Computed values

CoI₂O₆ in P2₁, monoclinic; DFT-r2SCAN; V/N 14.7 Å3/atom
MnSr₄Te₅ in R-3m, rhombohedral; DFT-r2SCAN; formation energy from the elements -1.66 eV per atom
Be₂MgO₆Te in R-3, rhombohedral; DFT-r2SCAN; V/N 9.5 Å3/atom
Ag2UCl6 in P321; r²SCAN+rVV10; modulus of rigidity 11.4 GPa; elastic modulus (E) 31.5 GPa